Computed values

Cd2SiAs4 (space group Pnma), point defect Se_As, 4c site (0.1, 0.25, 0.96), most favorable growth conditions for this defect / r2SCAN with HSE06 band edges (remark: further charges may be stable) / formation energy with Fermi level in mid gap 0.96 eV
Bi2Si2O7 (space group C2/m), interstitial O / r2SCAN with HSE06 band edges / zero phonon line (electron capture at charge -1) 2.22 eV / relaxation energy (electron capture at charge -1) 1.33 eV / mean phonon energy (electron capture at charge -1) 50 meV / lower bound on the Huang Rhys factor (electron capture at charge -1) 26.5 / classical barrier to nonradiative capture (electron capture at charge -1) 0.15 eV / emission peak if radiative (electron capture at charge -1) 0.89 eV
La2Si3O9(10-10) surface (space group P63/m), 2 O termination above 2 O and 2 La / DFT-r2SCAN / outer atoms move out from slab middle (O) 0.04 Å
Pt2ZnAl2(01-11) surface (space group P-3m1), Al termination above Pt / DFT-r2SCAN / tensile surface stress averaged over directions 0.5 N/m
CuGa2AsS2 (space group I-4m2), point defect S_As, under the most favorable growth conditions for the defect / r2SCAN with HSE06 band edges / formation energy with Fermi level at valence band top (charge +1) -0.35 eV / formation energy with Fermi level at valence band top (charge 0) 0.80 eV / formation energy with Fermi level at valence band top (charge -1) 2.41 eV
CdZn7Se8 (space group F-43m), In on Cd's site / r2SCAN with HSE06 band edges (remark: further charges may be stable) / transition level above valence band (+1/0) 2.19 eV / transition level below conduction band (+1/0) 0.02 eV
Fe3S(110) surface (space group I-4), 2 Fe termination above S / DFT-r2SCAN / moment within spheres of topmost atoms (Fe) 3.04 μB
Ag2CdSiSe4 (space group I-42m), point defect H_i / DFT-HSE06 / transition level above valence band (+1/-1) 1.14 eV / transition level below conduction band (+1/-1) 0.26 eV
Heusler Ni2MnGe(111) surface (space group Fm-3m), half a plane of Mn termination above Ni / DFT-r2SCAN / tensile surface stress averaged over directions 2.4 N/m
CrV3Se8 (space group R-3m) / r2SCAN+rVV10 / exfoliation energy 21.7 meV/Å² / exfoliation energy 72 meV/atom / exfoliation energy from a better stacking 22.9 meV/Å² / layer states at Fermi level 0.57 per eV per atom / layer work function 5.64 eV
Ca3Ga2O6(101) surface (space group I4/mmm), GaO termination above O, from the bulk band edges / DFT-r2SCAN / ionization energy 5.10 eV
MgCd3Br8 (space group R-3m) / DFT-HSE06 / calculated layer band gap 4.67 eV